First-principles data

We ran PBEsol on Va_Zn⁰ (site 3 of 3) in MgZn3O4 (#8) (biaxial ε∥ = -2.4% on (11-20), 32 atoms/cell) and found that its mean outward shift of the defect site's first shell of neighbours is 0.132 Å and its largest shift of a host atom is 0.149 Å.
When Va_Zr⁰ (site 4 of 4) in Zr8CN7 (#2) (supercell size: 32 atoms) is calculated with PBE, the mean outward shift of the defect site's first shell of neighbours is 0.104 Å and the largest shift of a host atom is 0.113 Å.
When Va_Zr⁰ in TiP-type zirconium monoarsenide (supercell size: 32 atoms) is calculated with r2SCAN, the mean outward shift of the defect site's first shell of neighbours is -0.055 Å and the largest shift of a host atom is 0.104 Å.
We ran rev-vdW-DF2 on Te_Mo⁰ in 2H-molybdenum(IV) telluride (biaxial ε∥ = -2% on (0001), 24 atoms/cell) and found that its mean outward shift of the defect site's first shell of neighbours is 0.267 Å and its largest shift of a host atom is 0.587 Å.